DFT results

1. NiCo₅Rh(112̄0) (space group R3m), 3.8 Å thin film: r2SCAN magnetic moment 1.67 μ_B/atom